We ran WC on ordered In₀.₇₅Ga₀.₂₅As₀.₅Sb₀.₅ [Amm2] and found that its formation energy is -0.1 eV per atom.
We ran r2SCAN on FeAg₃F₇ [Cmmm] (remark: not the ground state) and found that its formation energy is -1.8 eV per atom.
We ran PET-OMat-S (machine-learned potential) on RbCdSbBr6 [P312] and found that its formation energy is -1.1 eV per atom.
We ran HSE06 on AgZn₂GaS₂Se₂ [Cm] and found that its formation energy is -0.7 eV per atom.
We ran LDA on an ultrathin sheet of TaSe₂H [R3m] (1 layer) and found that its formation energy is -0.8 eV per atom.
We ran vdW-DF-cx on La₆IrSn₂ [P6̄2m] (remark: doubtful: it includes the strain energy of another functional's geometry) and found that its formation energy is -0.6 eV per atom.
When AgAl₅ [P3̄m1] is calculated with HSE06 (remark: doubtful: it includes the strain energy of another functional's geometry), the formation energy is 0.0 eV per atom.
We ran r2SCAN on ordered Mg₀.₂₅Zn₀.₇₅Se₀.₃₇₅S₀.₁₂₅Te₀.₅ [Fmm2] and found that its formation energy is -0.8 eV per atom.
We ran vdW-DF-C09 on Sr2CuO3 [Immm] and found that its formation energy is -2.4 eV per atom.
When Ti₂VS₃ [P6₃22] is calculated with vdW-DF2, the formation energy is -1.2 eV per atom.
When CaMgB₈ [Pmn2₁] is calculated with vdW-DF2, the formation energy is -0.2 eV per atom.
When Sc₃Pd₁₂In [P4/mmm] is calculated with r2SCAN+SOC (remark: doubtful: it includes the strain energy of another functional's geometry), the formation energy is -0.8 eV per atom.